{"formula": "AgBaBiSe₃", "sg": "No. 11", "xc": "r2SCAN+rVV10", "K0 [GPa]": 42}